When a single Co adatom on Mo(110) with In in a quarter of its top layer is calculated with transition-state theory on RPBE with r2SCAN+rVV10's prefactor (remark: not checked against measurements; the added element's arrangement is assumed), the rate per path of hopping in the easiest direction (25 °C) is 5.7e-06 s⁻¹, the rate per path of hopping in the easiest direction (100 °C) is 0.022 s⁻¹, the rate per path of hopping in the easiest direction (250 °C) is 270 s⁻¹ and the rate per path of hopping in the easiest direction (400 °C) is 49000 s⁻¹.
When a single Mo adatom on a single pseudomorphic layer of Al on Ru(0001) is calculated with transition-state theory on r2SCAN+rVV10 (remark: not checked against measurements; functionals disagree on its spin; the added element's arrangement is assumed), the rate per path of hopping in the easiest direction (25 °C) is 7.3e+08 s⁻¹, the rate per path of hopping in the easiest direction (100 °C) is 3.9e+09 s⁻¹, the rate per path of hopping in the easiest direction (250 °C) is 2.6e+10 s⁻¹ and the rate per path of hopping in the easiest direction (400 °C) is 7.5e+10 s⁻¹.